First-principles data

| Formula | Space group | Case | Functional | Remark | Surface energy γ [J/m2] |
|---|---|---|---|---|---|
| Ti2MoMn3 | P4/mmm | (110) surface, 4.2 Å film | r²SCAN | doubtful | 2.18 |